InAlBr4 (Pnna) was studied in DFT (r2SCAN), where its density equals 3.67 g/cm³, its energy above competing phases equals -64 meV/atom and its cohesive energy equals 3.04 eV/atom. Within DFT (r2SCAN), LaCoGe (P4/nmm) (no spin) is found to have a density of 7.25 g/cm³, a cohesive energy of 4.72 eV/atom and a states at Fermi level of 0.732 per eV per atom. Within r2SCAN+rVV10, Cs4RbBiNbO3 (Pca21) is found to have a density of 4.10 g/cm³, an energy above competing phases of 83 meV/atom, a cohesive energy of 3.75 eV/atom and a states at Fermi level of 0.12 per eV per atom. Within DFT (PBEsol), Sc3C2 (Fddd) is found to have a density of 3.41 g/cm³, an energy above competing phases of 36 meV/atom and a states at Fermi level of 0.14 per eV per atom. Within r2SCAN+rVV10, MgIn3Te4 (Pm-3m) is found to have a density of 6.32 g/cm³, an energy above competing phases of 66 meV/atom, a cohesive energy of 2.99 eV/atom and a states at Fermi level of 0.31 per eV per atom. InSnTe3 (P2_1/m) was studied in optB88-vdW, where its density equals 6.33 g/cm³, its energy above competing phases equals 33 meV/atom and its states at Fermi level equals 0.39 per eV per atom. AgHgCd2InTeS4 (P1) was studied in r2SCAN+rVV10, where its density equals 5.68 g/cm³, its energy above competing phases equals 62 meV/atom and its cohesive energy equals 2.92 eV/atom. TaWB2 (Pmmn) was studied in DFT (r2SCAN), where its density equals 14.89 g/cm³, its energy above competing phases equals 18 meV/atom, its cohesive energy equals 7.70 eV/atom and its states at Fermi level equals 0.30 per eV per atom. TiO2 (P2_1/c) was studied in DFT (r2SCAN), where its density equals 4.30 g/cm³, its energy above competing phases equals 13 meV/atom and its cohesive energy equals 6.77 eV/atom. In experiments on TiO2 (phase not stated), the density is 4.24 g/cm³ (ceramic, true density) and the cohesive energy is 1916 kJ/mol (atomization enthalpy from thermochemical formation enthalpies). Within DFT (r2SCAN), AcAg35 (P-6m2) is found to have a density of 10.24 g/cm³, an energy above competing phases of 55 meV/atom, a cohesive energy of 2.86 eV/atom and a states at Fermi level of 0.30 per eV per atom. Within DFT (r2SCAN), AcP (Fm-3m) is found to have a density of 6.81 g/cm³, an energy above competing phases of -247 meV/atom and a cohesive energy of 5.21 eV/atom. Ca9Ge2S8 (P2) was studied in DFT (r2SCAN), where its density equals 2.72 g/cm³, its energy above competing phases equals 109 meV/atom and its cohesive energy equals 4.69 eV/atom. Within rev-vdW-DF2, Bi4InSe7 (P-3m1) is found to have a density of 7.32 g/cm³, an energy above competing phases of 22 meV/atom and a states at Fermi level of 0.65 per eV per atom. Within DFT (r2SCAN), Zr2C (P-3m1) is found to have a density of 6.18 g/cm³, an energy above competing phases of 45 meV/atom, a cohesive energy of 7.03 eV/atom and a states at Fermi level of 0.50 per eV per atom. CaAg8Cd2MnGe4Te8Se8 (C2) was studied in r2SCAN+rVV10, where its density equals 5.65 g/cm³, its energy above competing phases equals 73 meV/atom and its cohesive energy equals 3.17 eV/atom. Ta2CS2 (P3m1) was studied in r2SCAN+rVV10, where its density equals 9.19 g/cm³, its energy above competing phases equals -55 meV/atom, its cohesive energy equals 7.20 eV/atom and its states at Fermi level equals 0.02 per eV per atom.